Calculated properties

r2SCAN+rVV10 gives monoclinic Cr₂Ni₂Se₅ (space group C2/c) an atomic volume of 18.0 Å³ per atom.
DFT (r2SCAN) gives AlRuO4 (space group I41md) a maximum altermagnetic spin splitting of 0.78 eV, an average altermagnetic spin splitting of 0.183 eV and a stabilization energy of the best altermagnetic state over the best non-altermagnetic state of 13.8 meV per magnetic atom.
r2SCAN+U predicts that monoclinic La₂MnO₆Sr (space group P2₁/c) has a magnetic moment of 0.00 Bohr magnetons per atom.
r2SCAN+U+rVV10 gives orthorhombic BiCuNi₂O₆ (space group Pnma) an atomic volume of 11.2 Å³ per atom.
DFT (r2SCAN) gives orthorhombic AgLaO₄Ru (space group Pmc2₁) a formation energy from the elements of -1.85 eV per atom.
DFT (r2SCAN) predicts that orthorhombic Cr₃Ni₃Pd (space group Imm2) has an atomic volume of 12.3 Å³ per atom.
DFT (r2SCAN) predicts that monoclinic Cu₇O₆ (space group P2/m) has a magnetic moment of 0.00 Bohr magnetons per atom.
r2SCAN+U predicts that VO2(B) (space group C2/m) has a density of 4.04 g/cm3 and a total density of states (TDOS) at EF of 0.25 per eV per atom. When it is measured, the density is 4.05 g/cm³ (VO2(B)).
r2SCAN+U gives monoclinic F₄FeLi₂ (space group P2₁/c) a formation energy from the elements of -2.87 eV per atom.
r2SCAN+U gives monoclinic As₂CoO₇Sr (space group P2₁/c) (remark: not an altermagnet, but too close in energy to one to be ranked) a current spin polarization along the optimal direction of 0.00 %, a maximum altermagnetic spin splitting of 0.00 eV and an average altermagnetic spin splitting of 0.000 eV.
DFT (r2SCAN) predicts that monoclinic N₅U₃ (space group P2₁/c) has an atomic volume of 14.4 Å³ per atom.
r2SCAN+U gives MnTiO(PO4) (space group C2/c) an atomic volume of 11.8 Å³ per atom.